DFT results

Pd₆TiY₂ (P6/mmm, #191) was studied in MACE-MPA-0 (machine-learned potential) (remark: without LO-TO splitting), where its highest-frequency Γ mode without LO–TO splitting equals 233 cm^-1.
Within WC, Ba2AuP (R3m) (remark: without LO-TO splitting) is found to have a highest-frequency Γ mode without LO–TO splitting of 213 cm^-1.
CB4Cl6O (R3m) was studied in rVV10 (remark: without LO-TO splitting), where its highest-frequency Γ mode without LO–TO splitting equals 2106 cm^-1.
Within PET-MAD-S 1.6 (machine-learned potential), SSeSnZn (R3m, #160) (remark: without LO-TO splitting) is found to have a highest-frequency Γ mode without LO–TO splitting of 298 cm^-1.
Within HSE, TaMo2 (Fd-3m) (remark: without LO-TO splitting) is found to have a highest-frequency Γ mode without LO–TO splitting of 372 cm^-1.
C4H6N2Te2Ge (Pmmn) (at 4 GPa) was studied in rVV10 (remark: without LO-TO splitting), where its highest-frequency Γ mode without LO–TO splitting equals 3083 cm^-1.
Within r2SCAN+D3(BJ), C₁₀H₂₄Cu₂N₄O₈ (P1̄, #2) (under 0.5 GPa pressure) (remark: not the ground state; without LO-TO splitting) is found to have a highest-frequency Γ mode without LO–TO splitting of 3180 cm^-1.
Within SevenNet-0 (machine-learned potential), CGaOY (R3̄m, #166) (remark: without LO-TO splitting) is found to have a highest-frequency Γ mode without LO–TO splitting of 524 cm^-1.
Within MACE-MPA-0 (machine-learned potential), NSiZr₂ (Immm, #71) (remark: without LO-TO splitting) is found to have a highest-frequency Γ mode without LO–TO splitting of 715 cm^-1.
Within PET-OMat-S (machine-learned potential), AlNbO₆Pb₂ (Fm3̄m, #225) (remark: without LO-TO splitting) is found to have a highest-frequency Γ mode without LO–TO splitting of 781 cm^-1.
Within EAM (force field), Fe₄Ni₂PdPt (Cmmm, #65) (remark: without LO-TO splitting) is found to have a highest-frequency Γ mode without LO–TO splitting of 277 cm^-1.
Within GGA-PBEsol, Cs₂HKO₈Te₂ (C2/m, #12) (remark: without LO-TO splitting) is found to have a highest-frequency Γ mode without LO–TO splitting of 1495 cm^-1.
C13H9NSe (P212121) (at 4 GPa) was studied in rVV10 (remark: without LO-TO splitting), where its highest-frequency Γ mode without LO–TO splitting equals 3180 cm^-1.
Ge2SiN4 (Fd-3m) (-2.25% biaxial strain in the (001) plane) was studied in GGA-PBEsol (remark: without LO-TO splitting), where its highest-frequency Γ mode without LO–TO splitting equals 893 cm^-1.
Within r2SCAN+D3(BJ), C₂H₈FN₄O₄P (Cc, #9) (under 3 GPa pressure) (remark: without LO-TO splitting) is found to have a highest-frequency Γ mode without LO–TO splitting of 3651 cm^-1.
Within GGA-PBEsol, HgMgSeTe (R3m, #160) (remark: without LO-TO splitting) is found to have a highest-frequency Γ mode without LO–TO splitting of 283 cm^-1.